First-principles data

F⁻-induced Si–Si bond scission in the silicon model cluster SiH(SiH₃)(OH)–SiH₃ in water, 3 extra explicit H2O, [etchant] = 1 M, associative pathway / LC-ωPBE-D3(BJ)/SMD//B3LYP-D4 (remark: this method missed its lab check; rough, as its top isn't a saddle) / maximum Gibbs energy rise from the reactants or any minimum to a later transition state at 25 °C 80.7 kJ/mol / lg(k/s⁻¹) per bond from Eyring theory at 25 °C and c(etchant) = 1 mol/L -1.3
lanthanum-doped tetragonal Hf₀.₅Zr₀.₅O₂ (space group P42/nmc) with La on 12.5% of its cation sites and compensating vacancies on 3.12% of its O sites, zero stress, one Hf₁₄Zr₁₄La₄O₆₂ special quasirandom structure (SQS) / r2SCAN+rVV10 (remark: the tetragonal cell is distorted, and is tetragonal only on average) / volume/cation 34.50 Å3
gaseous Pt(OAc), name: (acetato)platinum / ωB97X-D3(BJ) / Pt–O distance (center to ligand) 2.155 Å / θ(O–Pt–O) 61 °
metathesis reaction TiI₄ + Al(CH₃)₃ → Ti(CH₃)I₃ + Al(CH₃)₂I in the gas phase / CCSD(T)//ωB97X-D3(BJ) (remark: not checked against measurements) / reaction enthalpy ΔHr (298 K) 2.1 kJ/mol
otherwise H-covered diamond(001)-2×1, reaction CH3* → CH2* + H* (decomposition of an adsorbed fragment; the group's H moves to a surface C atom that is bonded to its site) at the two atoms of one dimer (C-CH3 and bare C), periodic surface cell, 1.01 nm² / rev-vdW-DF2//r2SCAN+rVV10 (remark: not checked against measurements) / reaction energy, E(products) − E(reactants) -0.26 eV
Si(OEt)4 adsorbed on bare RuAl(110), coverage 1.00 per nm², reacted: split into SiC6H15O3 (on Al and Ru) and C2H5O (on Al and Ru), 1 Si-O bond opened / r2SCAN+rVV10 (remark: this method missed its lab check; other products may be lower) / energy of reactive adsorption from the gas phase, negative for exothermic adsorption -2.13 eV
hydroxylated monoclinic HfO2(-111), with 2.3 terminal OH and 2.3 bridging OH per nm², C atom (bonded to H, 2 C and Mg; one of 5 alike) of intact adsorbed MgCp2, coverage 0.76 per nm² / r2SCAN on r2SCAN+rVV10 geometries (remark: partly dissociated, with a bond stretched by over 18%) / Bader atomic charge q(C) in the electronic ground state -0.26 e / Bader charge of C with the core hole (hole charge included) -1.32 e / increase in the adsorbate's Bader electron population with the core hole (an overestimate of the charge transfer) 0.17 / spread of the C 1s initial-state shifts across like atoms (highest minus lowest) 0.15 eV
hydroxylated (1̄11) surface of monoclinic ZrO₂, with 4.5 bridging OH groups per nm², reaction O-H* + Ru(EtCp)2 → O-Ru(EtCp)* + EtCpH (Ru(EtCp)2 = bis(ethylcyclopentadienyl)ruthenium) at a full inhibitor layer of acetylacetone (enol) (bound by Hacac + OH* → C5H7O2* + H2O; 3.0 per nm²), less one molecule per cell,, simulation cell cross-section 1.33 nm² / optB88-vdW//r2SCAN+rVV10 (remark: not checked against measurements; the reference layer relaxed to a lower form) / reaction energy with the products still adsorbed, referenced to the separated reactants 0.69 eV / reaction energy from the separated reactants to the separated products 1.10 eV
conversion of surface-bound cyclo[C(C(C)(CH₃))CHCHC(CH₂)CHCH] to cyclo[C(C(C)(CH₃))CHCC(CH₂)CHCH] by O adatoms, with OH* as co-product, on Ru(0001) / r2SCAN+rVV10//rev-vdW-DF2 (remark: not checked against measurements) / reaction energy at infinite separation of the adsorbed species 1.07 eV
asymmetric 71° grain boundary (1 0 1)/(-4 3 -5) in D022 Al3Ti / GGA-PBEsol (remark: not checked against measurements) / γGB 1.38 J/m^2
wurtzite Al₀.₇₅Sc₀.₂₅N with Mg on 12.5% of the cation sites and compensating vacancies on 4.17% of the N sites, fully relaxed, one Al₃₀Sc₁₂Mg₆N₄₆ SQS, lowest unconstrained polarization switching pathway found for 48 f.u. / HSE06 on r2SCAN+rVV10 geometries (remark: not checked against measurements) / ferroelectric switching energy barrier 36.7 meV per formula unit
ferroelectric Pca2_1 Hf₀.₅Zr₀.₅O₂(001) film sandwiched between Zr-terminated ZrB₂(0001) electrodes under short-circuit conditions, monodomain ordered-alloy ferroelectric 8 cation layers thick, AlB₂-type ZrB₂ constrained to its in-plane lattice, abrupt interfaces, polarization with respect to Fm-3m fluorite / LDA on r2SCAN+rVV10 geometries (remark: the same calculation in r2SCAN+rVV10 missed its lab check; includes any change in the interface's bonding) / change in electron Schottky barrier height on polarization reversal (P away from minus toward the electrode) 0.31 eV
tetragonal YAu₂Si₂ [No. 139], crystal structure from r2SCAN / LAK + Boltzmann transport with a constant mean free path (remark: the same calculation in r2SCAN missed its lab check) / initial slope dρ_H/dB of the ordinary Hall resistivity for B ∥ a at 295 K (negative if electron-like) 4.33 ×10⁻¹⁰ m³/C / initial slope dρ_H/dB of the ordinary Hall resistivity at 295 K for B ∥ c (negative if electron-like) 2.53 ×10⁻¹⁰ m³/C / direction-averaged initial slope dρ_H/dB of the ordinary Hall resistivity at 295 K (negative if electron-like) 3.73 ×10⁻¹⁰ m³/C
gaseous Ti(C5Me5)(OMe)3, name: trimethoxo(pentamethylcyclopentadienyl)titanium / B2GP-PLYP-D3(BJ)//ωB97X-D3(BJ) (remark: not checked against measurements) / IP_vert 7.73 eV / adiabatic ionisation energy 7.05 eV / adiabatic electron affinity (EA_a) 0.14 eV / vertical detachment energy (VDE) of the anion 0.64 eV
He–Ta pair (neutral atoms, isolated), lowest state identified, atoms colliding head-on, vs. initial relative kinetic energy / scalar-relativistic CCSD(T) (remark: not checked against measurements; lacks spin-orbit coupling, which matters here) / classical turning point at 1 eV 1.700 Å / classical turning point at 3 eV 1.427 Å / classical turning point at 10 eV 1.166 Å / classical turning point at 30 eV 0.922 Å / classical turning point at 100 eV 0.664 Å
gas-phase dissociative ionization e⁻ + MoCpF2 → MoF2⁺ + Cp + 2 e⁻ / PBE0-D3(BJ)//ωB97X-D3(BJ) (remark: not checked against measurements; a ground state's spin is unsure) / thermochemical threshold Eth(0 K) 12.31 eV